DFT results

crystal & space group & case & theory & result \\
\hline
iridium monoboride & P-6m2 & (11-20) surface, 4.5 Å film & optB86b-vdW & density of states within about 0.2 eV of the Fermi energy 0.635 states/eV per atom \\
RhCo$_2$Ni & P3m1 & (11-20) surface, 5.1 Å film & HSE06 & electron work function 4.23 eV \\